{"formula": "quartz (SiO2)", "sg": "P3_221", "case": "pair made of a Sn-for-Si substitution and interstitial H, charge 0, spin 1/2, about C1 symmetry, nucleus: O with 2 Si at 1.62 Å, 2.97 Å from the atom with the most spin", "xc": "DD-PBE0 on HSE06 geometries", "isotropic hyperfine parameter a for ¹⁷O [MHz]": -57.3, "¹⁷O dipolar hyperfine coupling T (A∥ = a_iso + 2T) [MHz]": -6.86, "eQV_zz/h at the ¹⁷O nucleus [MHz]": -5.56, "spin density integrated over the atom's Voronoi cell [electrons]": 0.079}
{"formula": "monoclinic HfO2", "sg": "P2_1/c", "case": "pair made of a N-for-O substitution and interstitial H, charge +1, spin 1/2, on the O site with 3 Hf at a mean 2.08 Å, about C1 symmetry, nucleus: O with 3 Hf at 2.05 to 2.16 Å, 2.5 Å from the atom with the most spin", "xc": "hybrid DFT (HSE06)", "remark": "this charge is never the stable one", "isotropic hyperfine parameter a for ¹⁷O [MHz]": -22.2, "¹⁷O dipolar hyperfine coupling T (A∥ = a_iso + 2T) [MHz]": -17.3, "spin density integrated over the atom's Voronoi cell [electrons]": 0.101, "s-projected spin magnetization within the atom's PAW sphere [electrons]": 0.003, "spin-up minus spin-down p occupation in the atom's PAW sphere [electrons]": 0.088}